{"compound": "Cd3Zn2S3Te2", "space_group": "Cm, #8", "system": "(010) facet, 8.3 Å thick film", "method": "HSE06 hybrid DFT", "mean nearest-neighbour (NN) spacing [Å]": 2.446, "separation of the film's two opposite outermost atomic planes [Å]": 7.279, "shortest interatomic contact [Å]": 2.273}
{"compound": "antifluorite sodium selenide", "system": "As_Se, substitution level 1/8", "method": "r2SCAN meta-GGA", "net spin magnetization integrated over the cell [μ_B]": 1.001, "largest atomic spin magnetic moment [μ_B]": 0.340}
{"compound": "In2MnTeO8", "space_group": "Cmmm, #65", "system": "Pb_In, substitution level 1/4", "method": "BEEF-vdW", "remark": "doubtful: the cell isn't fully relaxed", "substitution energy E_sub [eV]": 2.0}
{"compound": "ordered Mg0.75Zn0.25Au", "space_group": "P4/mmm, #123", "method": "PET-OMAD-S (machine-learned potential)", "elastic stiffness constant C44 [GPa]": 54.35, "Poisson's ratio from the Hill-averaged bulk and shear moduli": 0.353, "longitudinal acoustic velocity (polycrystalline average) [km/s]": 3.425, "speed of sound (shear waves, polycrystal) [km/s]": 1.634, "θD^el [K]": 214.0}
{"compound": "CdAl4Sb4Se", "space_group": "Cm", "method": "GGA-PBEsol", "average electron effective mass [m0]": 0.10}
{"compound": "Hf2MnIn", "space_group": "P4/mmm, #123", "method": "GGA-PBEsol", "formation energy [eV/atom]": -0.2}
{"compound": "magnesium cyanamide", "space_group": "P63/mmc, #194", "method": "PET-OMAD-S (machine-learned potential)", "formation energy [eV/atom]": -0.7, "expt.": "MgCN2 (R-3m): formation enthalpy = -60.3 kcal/mol, or -0.654 eV/atom (298 K)"}
{"compound": "ordered W0.5Mo0.5Ge2", "space_group": "Cmmm, #65", "method": "r2SCAN+SOC", "mean atomic volume [Å³ per atom]": 15}